HfNi2B2 (space group I4/mmm), (112) face by the study of adsorption in HSE06 (starting from r2SCAN's structures) => HSE06 ΔE_ads(H) -0.79 eV, HSE06 ΔE_ads(S) -1.95 eV, HSE06 adsorption energy difference ΔE_H* − ΔE_S* 1.16 eV
NdBi2AuO4 (space group P4/mmm) by hybrid DFT (HSE06) (remark: 4f levels left out) => theoretical smallest direct band-gap energy Eg,dir 1.20 eV, theoretical band gap with SOC 1.07 eV
Sr3Ga2O6 (space group I4/mmm) by derived from HSE06, and from the study of doping limits (r2SCAN+rVV10, against HSE06's band edges) => separation of the n-type and p-type Fermi-level pinning energies 2.20 eV
Cu5Si (pentacopper silicide) (space group P-62m) by DFT (PBEsol) => theoretical Eg 0.00 eV